DFT results

rVV10 run on C2H6Cu (P2_1/c) finished: volume = 8.2 Å³/atom
DFT (LDA) run on In2Al2NAs3 (P3m1), in the In2Ga2NAs3 lattice finished: N(E) within ~0.2 eV of E_F = 0.102 states/eV per atom
rSCAN run on alpha-cristobalite SiO2 (P41212) (remark: doubtful: it includes the strain energy of another functional's geometry) finished: total energy with respect to the P6222 structure = -7.11 meV atom⁻¹
DFT-PBEsol run on BaAg2SiTe3Se (Cmm2) finished: volume = 29.4 Å³/atom
PBEsol+DMFT run on NbNi3Te4 (P-43m) finished: calculated electronic band gap = 0.00 eV
LDA (VWN) run on CrMn2Fe (Fm-3m) (remark: doubtful) finished: net magnetic moment μ = 1.13 μ_B/atom
DFT (r2SCAN) run on Nb2Mn3Pd (P6_3/mmc) finished: volume = 13.6 Å³/atom
HISS run on LuAlC (Cmcm) finished: calculated electronic band gap = 0.00 eV
DFT-PBEsol run on AgNaIn2Te4 (I-4) finished: heat of formation = -0.35 eV atom⁻¹
DFT (r2SCAN) run on Ac2SH4 (R-3m) finished: θ_D from the mean sound velocity = 316.2 K
MACE-MPA-0+D3(BJ) (machine-learned potential) run on AgAuS (Ima2) finished: volume = 22.2 Å³/atom
HSE12s run on LiBi2NbO6 (R3), R3 order with 40% unlike pairs (remark: doubtful: a label or description may not fit the structure that was computed) finished: calculated electronic band gap = 3.48 eV
HSE06+D3 run on C6H8B2Te4 (P-1) finished: calculated lowest direct bandgap = 2.405 eV
DFT (r2SCAN) run on Y2Ni6AlTl3 (C2/m), +3% biaxial strain in the (100) plane finished: N(E) within ~0.4 eV of E_F = 0.817 states/eV per atom, strain energy E_s = 9.482 meV atom⁻¹, average in-plane stress (tensile positive) = 2.784 GPa
DFT (r2SCAN) run on LaV2O6 (C2/m), in the ScV2O6 lattice finished: net magnetic moment μ = 0.11 μ_B/atom
DFT (r2SCAN) run on TiAu2 (I4/mmm), +2.4% shear strain between [100] and [001] finished: N(E) within ~0.2 eV of E_F = 0.455 states/eV per atom, avg. Fermi velocity v_F = 3.368 10⁵ m/s, spin polarization near the Fermi level = 44.48 %, max. atomic spin moment m_s = 0.406 μB, strain energy E_s = 2.269 meV atom⁻¹, τ_shear = 1.765 GPa